CuIn₃P₂S₂(114) slab (P4̄m2), outermost layer CuIn₃P₂S₂, subsurface CuIn₃P₂S₂, from the bulk band edges; DFT (r2SCAN); electron affinity 4.60 eV
cubic calcium fluoride, La_Ca-Y_Ca associate; PBE0 (remark: the host may rearrange around La_Ca–Y_Ca(0); the host may rearrange around La_Ca–Y_Ca(-1)); transition level above valence band (0/-1) 8.98 eV